hydroxylated (-111) surface of monoclinic HfO2 with 2.3 terminal OH/nm² and 2.3 bridging OH/nm², band of the Mo-Cl stretch of Cl bonded to Mo (mixed with the Hf-O stretch of O bonded to Hf and Mo; one mode per cell) at the reacting site before the step O-MoO2Cl* + H2O → O-MoO2(OH)* + HCl (earlier: MoO2Cl2 binds at O-H and loses Cl as HCl), 1.3 nm² per periodic cell
functional: GGA-PBEsol
average length of the stretching bonds: 2.262 Å

(2×1) Si(001) with H termination everywhere else, band of the symmetric Ge-H stretch of GeH2 bonded to two Ge (one mode per cell) at the reacting site after the step Ge2H6(g) → Ge2H5* + H* (at the two atoms of one dimer (bare Si and bare Ge)), 2.4 nm² per periodic cell
functional: GGA-PBEsol
remark: the product may have lower forms
average length of the stretching bonds: 1.540 Å

Ir(111), with a quarter layer of O in fcc hollows (2×2), band of the C-H stretch of CH bonded to two C and Ru (the lower in wavenumber of 2 such; one mode per cell) at the reacting site after the step RuCp2 → C10H9Ru* + H* (RuCp2 dissociates at a C-H bond of a ring), 1.0 nm² cell
functional: r2SCAN+rVV10
remark: the product may have lower forms
average length of the stretching bonds: 1.085 Å
Cartesian interatomic force constant along the bond: 31.9 eV/Å²

(101)-oriented alpha-cristobalite SiO2 with 4.9 Q3 Si-OH surface sites per nm², band of the C-H stretch of CH2 bonded to C and N (the lower in wavenumber of 2 such; one mode per cell) at the reacting site after the step O-H* + SiMe3(NEt2) → O-SiMe2(NEt2)* + CH4, 1.6 nm² per periodic cell
functional: rev-vdW-DF2
remark: the product may have lower forms
average length of the stretching bonds: 1.108 Å

OH-terminated amorphous InGaZnO4 (6.9 OH nm⁻²), band of the O-H stretch of hydrogen-bonded OH bonded to Ga and In (one mode per cell) at the reacting site before the step O-H* + MoO2Cl2 → O-MoO2Cl* + HCl, 1.2 nm² per periodic cell
functional: GGA-PBEsol
remark: one small patch, and a learned potential made the glass
average length of the stretching bonds: 1.003 Å

(10-10) surface of AlN with one NH2 group bonded to each outermost aluminum and one hydrogen atom to each outermost nitrogen, band of the antisymmetric N-H stretch of hydrogen-bonded NH2 bonded to Al (one mode per cell) at the reacting site before the step N-H* + N-Hf(NH2)3* → (N)2Hf(NH2)2* + NH3 (earlier: HfCl4 binds at N-H and loses Cl as HCl, then NH3 replaces the grafted group's Cl with NH2, releasing HCl (three times)), 0.9 nm² per periodic cell
functional: GGA-PBEsol
remark: another conformer than in r2SCAN+rVV10
average length of the stretching bonds: 1.026 Å

clean (100) face of germanium with p(2×2)-ordered buckled dimers, band of the Ge-O stretch of O bonded to Ge and Mo (one mode per cell) at the reacting site after the step MoO2Cl2 → MoO2Cl* + Cl*, 1.3 nm² per periodic cell
functional: r2SCAN+rVV10
remark: the product may have lower forms
average length of the stretching bonds: 1.898 Å
Cartesian interatomic force constant along the bond: 8.2 eV/Å²

hydroxyl-terminated hexagonal La2O3(0001) with a surface OH density of 10.0 nm⁻², band of the O-H stretch of hydrogen-bonded OH bonded to Hf and two La (one mode per cell) at the reacting site before the step O-HfCl3* + H2O → O-HfCl2(OH)* + HCl (earlier: HfCl4 binds at O-H and loses Cl as HCl), 1.2 nm² per periodic cell
functional: r2SCAN+rVV10
remark: one of several forms of this termination
average length of the stretching bonds: 0.972 Å
Cartesian interatomic force constant along the bond: 44.5 eV/Å²
H···O hydrogen-bond length: 2.09 Å

(0001) surface of β-Si3N4 bearing 6.0 OH and 6.0 NH per square nanometer, band of the Si-O stretch of OH bonded to Si (mixed with the antisymmetric Si-N stretch of NH bonded to two Si; one mode per cell) at the reacting site after the step O-H* + HfCl4 → O-HfCl3* + HCl, 1.5 nm² per periodic cell
functional: rev-vdW-DF2
remark: the product may have lower forms
average length of the stretching bonds: 1.648 Å

bare Mo(110) surface, band of the symmetric C-H stretch of CH3 bonded to N (one mode per cell) at the reacting site after the step NMe2* → NMe* + CH3* (earlier: NMe2 is adsorbed alone), 1.1 nm² per periodic cell
functional: r2SCAN+rVV10
remark: the product may have lower forms
average length of the stretching bonds: 1.096 Å
Cartesian interatomic force constant along the bond: 28.9 eV/Å²

OH-terminated α-Al2O3(0001) with 15.3 bridging OH nm⁻², band of the C-C stretch of CH2 bonded to C and Si (mixed with the C-C stretch of CH3 bonded to C; rock of CH3 bonded to C; the lower in wavenumber of 2 such; one mode per cell) at the reacting site after the step O-H* + Si(nPr)Cl3 → O-Si(nPr)Cl2* + HCl, 1.4 nm² per periodic cell
functional: rev-vdW-DF2
remark: the product may have lower forms
average length of the stretching bonds: 1.537 Å

bare Cu(111) surface, band of the symmetric Mo-O stretch of O bonded to Cu and Mo (one mode per cell) at the reacting site after the step MoO2Cl2 → MoO2Cl* + Cl*, 0.9 nm² per periodic cell
functional: rev-vdW-DF2
remark: the product may have lower forms
average length of the stretching bonds: 1.740 Å

bare Ru(0001) surface, band of the symmetric Ru-N stretch of NH2 bonded to two Ru (2 modes per cell) at the reacting site after the step N2H4 → NH2* + NH2* (N2H4 dissociates at its N-N bond), 1.0 nm² per periodic cell
functional: rev-vdW-DF2
remark: the product may have lower forms
average length of the stretching bonds: 2.116 Å

bare GaAs(110) surface, band of the Ga-Cl stretch of Cl bonded to Ga (one mode per cell) at the reacting site after the step MoO2Cl2 → MoO2Cl* + Cl*, 1.4 nm² per periodic cell
functional: r2SCAN+rVV10
remark: the product may have lower forms
average length of the stretching bonds: 2.186 Å
Cartesian interatomic force constant along the bond: 10.6 eV/Å²

fluorinated monoclinic ZrO2(-111), with 18.0 F per nm², band of the Zr-F stretch of F bonded to two Zr (mixed with the antisymmetric Zr-F stretch of F bonded to three Zr; the higher in wavenumber of 2 such; 8 modes per cell), 1.3 nm² per periodic cell
functional: GGA-PBEsol
average length of the stretching bonds: 2.023 Å